Calculated properties

compound	system	functional	result
hydroxylated bixbyite In2O3(111), with 3.4 bridging OH per nm²	reaction O-InMe2* + H2O → O-InMe(OH)* + CH4 (co-reactant's ligand exchange; following O-H* + InMe3 → O-InMe2* + CH4; the grafted In is bonded to one O and one OH of the surface), 1.78 nm² cell	r2SCAN+rVV10	Bader charge of the reacting In atom at the transition state 1.62 e; Bader charge of the reacting C atom at the transition state -0.46 e; Bader charge of the reacting O atom at the transition state -1.23 e; Bader charge of the reacting H atom at the transition state 0.44 e
otherwise clean InP(001)-2×4 with mixed dimers	reaction AsH3(g) + CH3* → AsH2* + CH4(g) (exchange with a surface group; the molecule's H atom bonds to the surface group's C atom, and the rest of the molecule stays on the surface) at a surface In atom, a neighbouring P bears H, 2.77 nm² cell	r2SCAN+rVV10	Bader charge of the reacting In atom at the transition state 0.59 e; Bader charge of the reacting C atom at the transition state -0.38 e; Bader charge of the reacting As atom at the transition state 0.27 e; Bader charge of the reacting H atom at the transition state 0.12 e